First-principles data

Crystal & Space group & System & Method & Remark & Result \\
\hline
MnNi3Co2 & Amm2 & - & PBEsol+DMFT & - & calculated bandgap energy 0.00 eV \\
monoclinic La$_{4}$PdO$_{7}$ & C2/m & -4.5% uniaxial deformation along [100] & PBEsol & - & strain energy E$_{s}$ 17.43 meV per atom; σ (uniaxial, tension positive) -8.094 GPa \\
VPt5Ag2 & I4/mmm & - & PET-OMat-S (machine-learned potential) & - & formation energy -0.25 eV atom⁻¹ \\
monoclinic Ti$_{2}$CdI$_{4}$ & C2/m & - & SOGGA & - & mean atomic volume 31.0 Å^3/atom \\
rhombohedral Sc$_{2}$Co$_{3}$Sn$_{2}$ & R3m & - & PBEsol & - & density of states within about 0.2 eV of the Fermi energy 0.701 states/eV per atom \\
cubic BaCaRuInO$_{6}$ & F$\bar{4}$3m & - & PBEsol & not the ground state; doubtful: the gap is so narrow that the bands may be inverted & harmonic average of the effective mass of holes over crystal directions 1.783 mₑ \\
rhombohedral ScGe$_{3}$O$_{6}$H$_{3}$ & R3m & under 6 GPa & r2SCAN & - & harmonic average of the effective mass of holes over crystal directions 3.154 mₑ \\
tetragonal BiSbOS$_{2}$ & P4/nmm & - & rev-vdW-DF2 & - & lowest q = 0 optical phonon frequency ν$_{opt}$ (minus sign if imaginary) -120.3 cm^-1 \\
hexagonal Fe$_{5}$Si & P$\bar{6}$2m & (0001) in-plane biaxial strain of +1% & MACE-MPA-0 (machine-learned potential) & - & mean atomic volume 11.5 Å^3/atom \\
orthorhombic SrCaLu$_{4}$O$_{8}$ & Amm2 & - & HSE06+BSE & - & index of refraction at 589 nm (excitons included) 2.067 \\
orthorhombic InGa$_{4}$P$_{3}$Sb$_{2}$ & Imm2 & - & LDA & doubtful: it includes the strain energy of another functional's geometry & formation energy -0.18 eV atom⁻¹ \\
MnCo2InN & P4/mmm & -1.6% uniaxial strain along [001] & MACE-MPA-0 (machine-learned potential) & - & mean atomic volume 11.6 Å^3/atom \\
monoclinic C$_{6}$H$_{4}$ClNO & P2$_{1}$ & (100) in-plane biaxial strain of -1% & HSE06+D3(BJ) & - & calculated bandgap energy 2.08 eV \\
hexagonal Co$_{3}$Ni & P$\bar{6}$m2 & under 16 GPa & WC & - & density of states within about 0.2 eV of the Fermi energy 0.922 states/eV per atom; ⟨v$_{F}$⟩ 3.118 10⁵ m/s; degree of spin polarisation around E$_{F}$ -63.80 %; largest on-site spin moment 1.595 Bohr magnetons; orbital magnetic moment of the most magnetic element 0.070 Bohr magnetons \\
orthorhombic Nb$_{2}$PtLi$_{3}$ & Pmm2 & - & PET-OMat-S (machine-learned potential) & doubtful: it relaxed to a cell whose proportions differ from the given one's by over 8%; without LO-TO splitting & maximum zone-center phonon frequency (no LO-TO splitting) 454 cm^-1 \\
La$_{2}$Zr$_{2}$O$_{7}$ pyrochlore & - & (001) in-plane biaxial strain of -1% & HISS & - & calculated min. direct gap 6.439 eV \\